[SevenNet-0 (machine-learned potential)] hcp silver: min. optical phonon freq. at Γ (imag. as negative) = 59.09 cm^-1
[optB88-vdW] cubic lithium bismuthide: min. optical phonon freq. at Γ (imag. as negative) = 153.4 cm^-1
[PBE] CdHgSeTe (P3m1): min. optical phonon freq. at Γ (imag. as negative) = 24.23 cm^-1
[PET-OMat-S (machine-learned potential)] orthorhombic ordered Sn₀.₂₅Ge₀.₇₅S₀.₂₅Se₀.₅Te₀.₂₅ (Pmm2): min. optical phonon freq. at Γ (imag. as negative) = -130.7 cm^-1
[PET-OMat-S (machine-learned potential)] orthorhombic TiSi₃O₈ (Cmmm): min. optical phonon freq. at Γ (imag. as negative) = 123.3 cm^-1
[PET-OMAD-S (machine-learned potential)] BiSbSeTe₂, sheet, in-plane εxx = εyy = +1%: min. optical phonon freq. at Γ (imag. as negative) = 38.44 cm^-1
[PBE] trigonal ordered Mg₀.₂₅Hg₀.₂₅Zn₀.₅O (P3m1), under +6.75% shear between [0001] and [11̄00]: min. optical phonon freq. at Γ (imag. as negative) = 34.91 cm^-1
[PBEsol] rhombohedral ordered Mg₀.₅Zn₀.₅O (R3̄m), +0.8% isotropic strain within the (0001) plane: min. optical phonon freq. at Γ (imag. as negative) = 161.5 cm^-1
[RPBE] rhombohedral NaAgClBr (R3m): min. optical phonon freq. at Γ (imag. as negative) = 52.90 cm^-1
[LDA] Si2GeSn (P-4m2), +1.2% biaxial strain in the (001) plane: min. optical phonon freq. at Γ (imag. as negative) = 73.03 cm^-1
[PBEsol] trigonal HfO₂ (hafnia) (P3₂21): min. optical phonon freq. at Γ (imag. as negative) = 24.87 cm^-1, direction-averaged optical dielectric constant = 2.685, orientationally averaged refractive index in the long-wavelength limit = 1.639, optical anisotropy Δn (ne − no) = 0.021 [experiment: HfO2 (phase not stated): electronic permittivity 4 (refractive index squared), refractive index 1.95 (infrared)]
[LDA] trigonal SnSi₂Ge₃ (P3m1): min. optical phonon freq. at Γ (imag. as negative) = 49.23 cm^-1
[PBEsol] chalcopyrite NaPN2 (I-42d), -0.8% biaxial strain in the (001) plane: min. optical phonon freq. at Γ (imag. as negative) = 150.1 cm^-1, direction-averaged optical dielectric constant = 4.035, orientationally averaged refractive index in the long-wavelength limit = 2.009, optical anisotropy Δn (ne − no) = -0.003
[PET-MAD-S 1.6 (machine-learned potential)] cubic Li₂CdSn (Fm3̄m): min. optical phonon freq. at Γ (imag. as negative) = 77.55 cm^-1
[PBE] cubic YFeO₃ (yttrium orthoferrite) (Pm3̄m): min. optical phonon freq. at Γ (imag. as negative) = -119.6 cm^-1
[LDA] spinel ZnIn2O4 (Fd-3m): min. optical phonon freq. at Γ (imag. as negative) = 69.86 cm^-1